According to SOGGA, Mg2Hg4Se3S3 [P1] has an energy of formation of -0.52 eV per atom.
According to LDA, CsBiTe2 [R-3m] (remark: doubtful: it includes the strain energy of another functional's geometry) has an energy of formation of -0.61 eV per atom.
According to WC, WMoAl10 [P312] has an energy of formation of -0.20 eV per atom.
According to PET-OMAD-S (machine-learned potential), ZrTiIr [Imma] has an energy of formation of -0.71 eV per atom.